Calculated properties

| compound | case | theory | remark | Ω_cell × rms hole–dopant matrix element Mkk′ for k and k′ 0.57 Å⁻¹ apart at 0.34 eV from the band edge [eV Å³] |
|---|---|---|---|---|
| heavily doped SiGe (F-43m) with 3.12% substitution of Ge by V ([V] = 7.3×10²⁰ cm⁻³) | ordered-alloy model without spin-orbit coupling, periodic arrangement of neutral dopant atoms, undoped bulk r2SCAN cell dimensions | HSE06 on r2SCAN geometries | not checked against measurements | 77 |